Computed values

1. Mn<sub>2</sub>Co<sub>5</sub>Ga<sub>3</sub> (R-3m): r²SCAN electrons per atom (filled shells, Ga 4p) 2.6, band centre from the Fermi level (filled shells, Ga 4p) -3.95 eV
2. C<sub>3</sub>H<sub>6</sub>AuIN<sub>2</sub>S (P2<sub>1</sub>/c): r²SCAN+rVV10 electrons per atom (filled shells, Au 5d) 9.6, band centre from the valence band top (filled shells, Au 5d) -2.98 eV, electrons per atom (filled shells, C 2p) 2.6, band centre from the valence band top (filled shells, C 2p) -6.25 eV, electrons per atom (filled shells, N 2p) 3.7, band centre from the valence band top (filled shells, N 2p) -6.52 eV
3. Nb<sub>4</sub>Cr<sub>2</sub>Ga<sub>3</sub>C<sub>3</sub> (C2/c): r²SCAN electrons per atom (filled shells, Nb 4d) 4.1, band centre from the Fermi level (filled shells, Nb 4d) -3.27 eV, electrons per atom (filled shells, Cr 3d) 5.0, band centre from the Fermi level (filled shells, Cr 3d) -2.40 eV, electrons per atom (filled shells, Ga 4s) 1.1, band centre from the Fermi level (filled shells, Ga 4s) -6.59 eV
4. LaHfRh (P4/nmm): r²SCAN electrons per atom (filled shells, La 5d) 2.3, band centre from the Fermi level (filled shells, La 5d) -1.61 eV, electrons per atom (filled shells, La 4f) 0.1, band centre from the Fermi level (filled shells, La 4f) -1.78 eV, electrons per atom (filled shells, Hf 5d) 2.8, band centre from the Fermi level (filled shells, Hf 5d) -2.22 eV
5. Ti<sub>3</sub>SeBr<sub>4</sub>Cl<sub>3</sub> (P3): r²SCAN+U+rVV10 electrons per atom (filled shells, Ti 3d) 2.5, band centre from the valence band top (filled shells, Ti 3d) -2.32 eV, electrons per atom (filled shells, Se 4p) 4.6, band centre from the valence band top (filled shells, Se 4p) -1.92 eV, electrons per atom (filled shells, Br 4p) 5.4, band centre from the valence band top (filled shells, Br 4p) -3.09 eV
6. LiCaP (Pnma): r²SCAN electrons per atom (filled shells, P 3p) 5.0, band centre from the valence band top (filled shells, P 3p) -1.70 eV
7. La<sub>2</sub>In (Pnma): r²SCAN electrons per atom (filled shells, In 5p) 2.2, band centre from the Fermi level (filled shells, In 5p) -1.25 eV
8. La<sub>4</sub>SnBiN (Cmcm): r²SCAN+rVV10 electrons per atom (filled shells, Sn 5p) 3.1, band centre from the Fermi level (filled shells, Sn 5p) -1.66 eV, electrons per atom (filled shells, Bi 6s) 1.6, band centre from the Fermi level (filled shells, Bi 6s) -11.00 eV, electrons per atom (filled shells, Bi 6p) 3.7, band centre from the Fermi level (filled shells, Bi 6p) -2.55 eV
9. SnSb<sub>3</sub>Te<sub>6</sub> (Cm): r²SCAN+rVV10 electrons per atom (filled shells, Te 5s) 1.9, band centre from the Fermi level (filled shells, Te 5s) -11.14 eV, electrons per atom (filled shells, Te 5p) 4.2, band centre from the Fermi level (filled shells, Te 5p) -2.64 eV
10. SrNi<sub>4</sub>Ge<sub>6</sub> (I-42m): r²SCAN electrons per atom (filled shells, Ni 3d) 8.9, band centre from the Fermi level (filled shells, Ni 3d) -2.58 eV, electrons per atom (filled shells, Ge 4s) 1.5, band centre from the Fermi level (filled shells, Ge 4s) -8.91 eV, electrons per atom (filled shells, Ge 4p) 2.9, band centre from the Fermi level (filled shells, Ge 4p) -3.75 eV
11. Nb2VAlB8 (P6/mmm): r²SCAN electrons per atom (filled shells, B 2p) 2.6, band centre from the Fermi level (filled shells, B 2p) -6.02 eV
12. GdCo<sub>2</sub>Si<sub>2</sub> (I4/mmm): r²SCAN electrons per atom (filled shells, Gd 5d) 2.4, band centre from the Fermi level (filled shells, Gd 5d) -3.07 eV, electrons per atom (filled shells, Gd 4f) 7.1, band centre from the Fermi level (filled shells, Gd 4f) -4.79 eV, electrons per atom (filled shells, Co 3d) 8.0, band centre from the Fermi level (filled shells, Co 3d) -2.13 eV
13. C9H17B9FeO2 (P-1): r²SCAN+rVV10 electrons per atom (filled shells, C 2p) 2.7, band centre from the valence band top (filled shells, C 2p) -5.38 eV, electrons per atom (filled shells, O 2p) 4.4, band centre from the valence band top (filled shells, O 2p) -6.55 eV
14. C10H14GeN6O4 (C2/c): r²SCAN+rVV10 electrons per atom (filled shells, Ge 4s) 0.8, band centre from the valence band top (filled shells, Ge 4s) -10.10 eV, electrons per atom (filled shells, Ge 4p) 1.2, band centre from the valence band top (filled shells, Ge 4p) -7.39 eV, electrons per atom (filled shells, C 2p) 2.7, band centre from the valence band top (filled shells, C 2p) -4.67 eV
15. CsRe3S4Br2 (P21/c): r²SCAN+rVV10 electrons per atom (filled shells, Cs 5p) 6.0, band centre from the valence band top (filled shells, Cs 5p) -7.39 eV, electrons per atom (filled shells, Re 5d) 5.5, band centre from the valence band top (filled shells, Re 5d) -2.99 eV, electrons per atom (filled shells, S 3p) 4.4, band centre from the valence band top (filled shells, S 3p) -3.05 eV
16. Fe2P2O7 (P-1): r²SCAN+U electrons per atom (filled shells, Fe 3d) 6.2, band centre from the valence band top (filled shells, Fe 3d) -3.23 eV, electrons per atom (filled shells, P 3p) 0.9, band centre from the valence band top (filled shells, P 3p) -6.87 eV, electrons per atom (filled shells, O 2p) 4.9, band centre from the valence band top (filled shells, O 2p) -4.70 eV
17. Nd<sub>2</sub>BiO<sub>2</sub> (I4/mmm): r²SCAN electrons per atom (filled shells, Nd 5d) 1.4, band centre from the Fermi level (filled shells, Nd 5d) -4.11 eV, electrons per atom (filled shells, Bi 6s) 1.8, band centre from the Fermi level (filled shells, Bi 6s) -10.41 eV, electrons per atom (filled shells, Bi 6p) 3.8, band centre from the Fermi level (filled shells, Bi 6p) -1.73 eV
18. Hf<sub>3</sub>Zr<sub>3</sub>FeSn<sub>2</sub> (P-62m): r²SCAN electrons per atom (filled shells, Hf 5d) 3.0, band centre from the Fermi level (filled shells, Hf 5d) -1.67 eV, electrons per atom (filled shells, Zr 4d) 3.1, band centre from the Fermi level (filled shells, Zr 4d) -1.55 eV, electrons per atom (filled shells, Fe 3d) 6.8, band centre from the Fermi level (filled shells, Fe 3d) -2.15 eV
19. BaIrIn<sub>6</sub> (P4/mmm): r²SCAN electrons per atom (filled shells, Ba 5p) 5.9, band centre from the Fermi level (filled shells, Ba 5p) -13.97 eV, electrons per atom (filled shells, Ir 5d) 8.2, band centre from the Fermi level (filled shells, Ir 5d) -2.18 eV, electrons per atom (filled shells, In 5s) 1.1, band centre from the Fermi level (filled shells, In 5s) -5.73 eV
20. Ca<sub>2</sub>Pt<sub>6</sub>Sb (C2/m): r²SCAN electrons per atom (filled shells, Pt 5d) 9.1, band centre from the Fermi level (filled shells, Pt 5d) -3.21 eV, electrons per atom (filled shells, Sb 5s) 1.6, band centre from the Fermi level (filled shells, Sb 5s) -10.87 eV, electrons per atom (filled shells, Sb 5p) 3.4, band centre from the Fermi level (filled shells, Sb 5p) -4.99 eV
21. MnCo<sub>3</sub>Ga<sub>4</sub> (P4/mmm): r²SCAN electrons per atom (filled shells, Ga 4p) 2.4, band centre from the Fermi level (filled shells, Ga 4p) -4.51 eV
22. TaAuAl (P4/nmm): r²SCAN electrons per atom (filled shells, Ta 5d) 4.1, band centre from the Fermi level (filled shells, Ta 5d) -2.00 eV, electrons per atom (filled shells, Au 5d) 9.6, band centre from the Fermi level (filled shells, Au 5d) -5.12 eV, electrons per atom (filled shells, Al 3p) 2.4, band centre from the Fermi level (filled shells, Al 3p) -3.71 eV
23. CaPt<sub>2</sub>As<sub>2</sub> (P4/nmm): r²SCAN electrons per atom (filled shells, Pt 5d) 8.9, band centre from the Fermi level (filled shells, Pt 5d) -3.75 eV, electrons per atom (filled shells, As 4s) 1.7, band centre from the Fermi level (filled shells, As 4s) -11.72 eV, electrons per atom (filled shells, As 4p) 3.7, band centre from the Fermi level (filled shells, As 4p) -4.44 eV
24. CaSc<sub>3</sub>Ru<sub>2</sub> (P4/mmm): r²SCAN electrons per atom (filled shells, Sc 3d) 1.8, band centre from the Fermi level (filled shells, Sc 3d) -1.74 eV, electrons per atom (filled shells, Ru 4d) 7.6, band centre from the Fermi level (filled shells, Ru 4d) -1.97 eV